Task: estimate the r2SCAN result for YVGe<sub>3</sub> [P6<sub>3</sub>/mmc, No. 194].
Answer: maximum local magnetic moment 1.45 μ_B, net magnetization 0.00 T, absolute value of the spin polarization at E<sub>F</sub> 0.00 % and E(lowest non-FM order) − E(FM) -122 meV per magnetic atom

Task: estimate the PBEsol result for the (112) surface of Ta2NbNi2RuB4 [Pmm2] (no spin).
Answer: surface energy 3.00 J m⁻²

Q: What does r2SCAN give for PbGa<sub>2</sub>Al<sub>3</sub>TaO<sub>11</sub> [P6<sub>3</sub>mc, No. 186]?
A: The magnetic moment per atom is 0.00 μB/atom.

Q: What does r²SCAN+U give for NiPtCr<sub>2</sub>O<sub>6</sub> [R3, No. 146] (temperature: 300)?
A: The four-phonon contribution to the total scattering rate of heat-carrying phonons at 300 K (BTE, r2SCAN+U) is 2.7 % and the r2SCAN+U BTE phonon MFP at 50% thermal conductivity accumulation at 300 K is 171.6 nm.

Q: What does r2SCAN give for Al8Si [I4/mmm]?
A: The bulk elastic modulus is 93 GPa.

Q: What does r2SCAN give for BaNdMgTaO<sub>6</sub> [P2<sub>1</sub>, No. 4] (remark: 4f moments left out)?
A: The magnetic moment per atom is 0.00 μB/atom.

Q: What does r2SCAN give for TaV<sub>5</sub>Si<sub>2</sub> [P-4m2, No. 115]?
A: The maximum local magnetic moment is 0.24 μ_B, the net magnetization is 0.17 T, the absolute value of the spin polarization at E<sub>F</sub> is 36 % and the E(lowest non-FM order) − E(FM) is 5 meV per magnetic atom.

Q: What does HSE06 give for chalcopyrite ZnSnN<sub>2</sub> (temperature: 300)?
A: The BTE-predicted c-direction phonon thermal conductivity κ<sub>ph</sub> at 300 K in HSE06 is 52.52 W/(m K) and the HSE06 isotope effect P = κ<sub>pure</sub>/κ<sub>nat</sub> − 1 on the lattice thermal conductivity at 300 K is 16.2 %.